Computed values

COS precursor or reactant on an unpassivated monoclinic ZrO₂(1̄11) surface, 0.75 intact molecules per nm²
functional: HSE06-D3//r²SCAN+rVV10
remark: not checked against measurements
ΔE_ads (negative means binding): -1.58 eV

amorphous InGaZnO₄ surface carrying 6.9 × 10¹⁴ OH/cm², band of the symmetric W-O stretch of O bonded to Ga and W (mixed with the Ga-O stretch of O bonded to Ga and W; one mode per cell) at the reacting site after the step O-H* + O-WF5* → (O)2WF4* + HF (earlier: WF6 binds at O-H and loses F as HF), 1.2 nm² surface cell
functional: r²SCAN+rVV10
remark: such values missed their lab check in r2SCAN+rVV10; one small patch, and a learned potential made the glass; the product may have lower forms
harmonic frequency: 909 1/cm
harmonic vibrational frequency upon H-to-D isotopic substitution: 913 1/cm